Computed values

compound; space group; method; result
Rh₂LaSbAs; P4/nmm; r2SCAN; density of states at the Fermi level with spin-orbit coupling 0.53 per eV per atom
Sc4As2TeSe; P2/m; r2SCAN; density of states at the Fermi level with spin-orbit coupling 0.46 per eV per atom
Hf₅ScP₆; C2/m; r2SCAN; "density of states at the Fermi level with spin-orbit coupling 0.37 per eV per atom; atomization energy per atom with SOC 5.97 eV/atom"
Pd₄NbTa; Pmmm; r2SCAN; density of states at the Fermi level with spin-orbit coupling 0.59 per eV per atom